formula  symmetry  case  theory  remark  result
Co2Pt2Ni3  R3m  -  DFT (r2SCAN)  -  density of electronic states g(E) within roughly 0.4 eV on either side of the Fermi level 1.006 states/eV per atom; spin polarization ratio near the Fermi energy -70.02 %; largest on-site spin moment 2.083 μB
4H-tin disulfide  -  platinum on the tin site, 1 out of 8  MACE-MPA-0 (machine-learned potential)  doubtful: it includes the strain energy of another functional's geometry  ΔE_sub 0.07 eV
CrB-type YGe  Cmcm  -  DFT (r2SCAN)  -  atomic volume 22.7 Å³ per atom
VMoSi (10-10)  P-62m  17.2 Å thick  DFT-LDA  -  density of electronic states g(E) within roughly 0.2 eV on either side of the Fermi level 0.676 states/eV per atom
ordered In0.5Ga0.5Sb (100)  Pmn21  11.1 Å thick  hybrid DFT (HSE06)  doubtful: it includes the strain energy of another functional's geometry  surface energy γ 0.46 J/m2
BaSi4O9  P-6c2  gold on the silicon site (6-fold site), 1 out of 8  PBEsol+U  -  theoretical largest eigenvalue gap in the neighborhood of the Fermi level 2.449 eV; theoretical gap between the highest occupied and lowest unoccupied levels 0.554 eV
Pd2CuIn4  R-3m  neutral missing indium atom (6-fold site), 28-atom simulation cell, with respect to the elemental phases  r²SCAN+SOC  doubtful: it includes the strain energy of another functional's geometry  ΔEf 2.05 eV
CaCu2As2  Cmme  cobalt on the copper site (5-fold site), 1 out of 12  MACE-MPA-0 (machine-learned potential)  -  ΔE_sub -0.26 eV
Ta8Ir (110)  I4/mmm  20.5 Å thick  DFT (PBEsol)  -  density of electronic states g(E) within roughly 0.2 eV on either side of the Fermi level 0.933 states/eV per atom
Ti2NbSb  P4/mmm  -  DFT (r2SCAN)  -  single-crystal elastic constant C33 282.5 GPa; single-crystal elastic constant C44 73.84 GPa; νH 0.274; aggregate compressional wave velocity VP 5.746 km/s; vt (polycrystal) 3.205 km/s; Debye temperature from elastic constants 404.7 K
Ca3InO  Pm-3m  sodium on the calcium site, Na doping level: 4.17%  DFT (r2SCAN)  -  lattice parameter a 4.861 Å; per-atom volume change ΔV/V0 -0.172 %
chalcopyrite cadmium germanium phosphide  I-42d  nitrogen on the phosphorus site, 1 out of 16  DFT (r2SCAN)  -  ΔE_sub 1.04 eV
Ca2Pt2Cd (010)  Immm  11.6 Å thick  BEEF-vdW  doubtful: it includes the strain energy of another functional's geometry  surface energy γ 0.93 J/m2
delafossite silver aluminate  R-3m  platinum on the silver site, 1 out of 7  DFT (r2SCAN)  -  lattice parameter a 2.873 Å; lattice parameter c 18.35 Å; ⟨d⟩ from the doped site to its 2 NNs 2.056 Å; per-atom volume change ΔV/V0 -0.610 %
Sc3Ga  Pm-3m  neutral carbon interstitial, in the scandium-rich limit, using a cell of 32 atoms  DFT-LDA  doubtful: it includes the strain energy of another functional's geometry  ΔEf -2.16 eV
Mn2Ir9Rh  P4/mmm  gold on the rhodium site, 1 out of 4  DFT (r2SCAN)  -  ΔE_sub 1.60 eV